{"formula": "CuBC4N4", "sg": "#215", "case": "bismuth substitutional on copper, 1 in 4", "xc": "TASK", "calculated gap between filled and empty levels [eV]": 1.636}
{"formula": "K2MnH6", "sg": "#225", "xc": "DFT (r2SCAN)", "electron effective mass [electron masses]": 2.23}
{"formula": "Au2GaSn2", "sg": "#36", "case": "(110)-oriented surface, 8.1 Å film", "xc": "hybrid DFT (HSE06)", "work function [eV]": 4.26}
{"formula": "Mn5Si", "sg": "#189", "case": "neutral silicon-on-manganese antisite (next to 9 Mn and 3 Si), 36-atom cell", "xc": "PBEsol+DMFT", "largest lasting moment of a d shell in the paramagnet [μB]": 0.803, "largest instantaneous moment of a d shell [μB]": 2.135}
{"formula": "Hf4MoPd", "sg": "#123", "case": "(110)-oriented surface, 9.4 Å film", "xc": "PBEsol+DMFT", "calculated band gap [eV]": 0.00}
{"formula": "MnFe2Ni2", "sg": "#166", "case": "(0001)-oriented surface, 12.0 Å film", "xc": "DFT (LDA)", "magnetic moment [μB per atom]": 1.95}
{"formula": "In2Ga2Al3N7", "sg": "#160", "case": "neutral indium monovacancy (site 1 of 2), 42-atom cell", "xc": "hybrid DFT (HSE06)", "calculated widest gap near the Fermi level [eV]": 0.624, "calculated gap between filled and empty levels [eV]": 0.624, "net spin moment of the cell [μB]": 3, "largest spin moment on one atom [μB]": 0.620}
{"formula": "ZnSe", "sg": "#59", "case": "(010)-oriented surface, 12.3 Å film", "xc": "DFT (r2SCAN)", "calculated band gap [eV]": 2.18, "observed": "bulk ZnSe (F-43m): band gap 2.7 eV (bulk)"}